Computed values

| Crystal | Symmetry | System | Theory | Remark | Result |
|---|---|---|---|---|---|
| cubic Ba2LaNbO6 | Fm-3m, no. 225 | in the Ba2YNbO6 lattice | PW91 | - | computed energy gap 3.1 eV |
| monoclinic Pb2SnTiO6 | Pm, no. 6 | - | HSE06 hybrid DFT | - | computed energy gap 3.1 eV |
| trigonal BaAlSiH | P3m1, no. 156 | (0001) in-plane biaxial strain of -1.6% | PET-MAD-S 1.6 (machine-learned potential) | without LO-TO splitting | highest-frequency Γ mode without LO–TO splitting 1293 cm-1 |
| orthorhombic Mg2Hg3SeTe4 | Imm2, no. 44 | in the Cd2Hg3SeTe4 lattice | r2SCAN meta-GGA | - | mean NN distance 2.770 Å; average of the 4 shortest interatomic distances from the Mg site 2.807 Å |